{"formula": "NiFe3Mn(110)", "sg": "I4mm, no. 107", "case": "7.9-Å-thick slab", "xc": "DFT (PBEsol)", "work function [eV]": 4.9}
{"formula": "B2 RuV", "sg": "Pm-3m, no. 221", "xc": "HSEsol", "near-Fermi-level density of states (DOS, window half-width ≈ 0.4 eV) [states/eV per atom]": 1.181}